InxGa1−xP (x = 0.5)/InxGa1−xP (x = 0.125) heterojunction, coherently strained to (001)-oriented GaAs; HSE06 with spin–orbit coupling; conduction band offset of In0.125Ga0.875P with respect to In0.5Ga0.5P -0.0452 eV; valence band offset of In0.5Ga0.5P with respect to In0.125Ga0.875P -0.148 eV; calculated band gap Eg of In0.5Ga0.5P 1.94 eV; calculated band gap Eg of In0.125Ga0.875P 1.75 eV
Fm-3m Pt(100) on Pnma Sr2Sn(001); r2SCAN+rVV10 with HSE06 band edges (remark: this method failed a lab check: a barrier's change between two metals on one substrate); n-type barrier height 0.582 eV; p-type barrier height -0.0545 eV
cubic Cu (100)/tetragonal Ca4As2O (101), coincidence cell 3; r2SCAN+rVV10; shortest interatomic distance across the interface 2.52 Å; interface dipole potential 2.57 eV
orthorhombic BiCuS2 (100) with a tetragonal AgGaTe2 (110) overlayer; r2SCAN+rVV10 with HSE06 band edges; valence band offset of AgGaTe2 with respect to BiCuS2 0.0237 eV; conduction band offset of AgGaTe2 with respect to BiCuS2 -0.120 eV